{"formula": "MoSi2O7", "sg": "Cm", "xc": "r2SCAN+U", "volume [Å³/atom]": 15.6}
{"formula": "Pb2LaCl2F5", "sg": "C2/m", "xc": "r2SCAN+rVV10", "volume [Å³/atom]": 17.0}
{"formula": "Bi2Ga6Ir8Ba", "sg": "P4/mmm", "xc": "r2SCAN", "volume [Å³/atom]": 17.6}
{"formula": "Al5Ga4Sb9", "sg": "P3m1", "xc": "r2SCAN+rVV10", "volume [Å³/atom]": 28.9}
{"formula": "AcSeF", "sg": "P4/nmm", "xc": "HSE06", "volume [Å³/atom]": 22.6}
{"formula": "Sn3S2O24Se4", "sg": "P-3", "xc": "r2SCAN+rVV10", "volume [Å³/atom]": 13.4}
{"formula": "W3Mg4Pb4Ca4TeO24", "sg": "P1", "xc": "r2SCAN+rVV10", "volume [Å³/atom]": 12.1}
{"formula": "AlPmO3", "sg": "P63/mmc", "xc": "r2SCAN", "volume [Å³/atom]": 12.7}
{"formula": "ThTe2", "sg": "P-3m1", "xc": "r2SCAN+U+rVV10", "volume [Å³/atom]": 40.0}
{"formula": "Mg9W12O2H2S24Br16", "sg": "P3", "xc": "r2SCAN", "volume [Å³/atom]": 22.5}
{"formula": "Sn3Zr2Y3", "sg": "P63/mcm", "xc": "r2SCAN", "volume [Å³/atom]": 25.9}
{"formula": "Zn5Ni6Sb2", "sg": "R-3m", "xc": "r2SCAN", "volume [Å³/atom]": 14.5}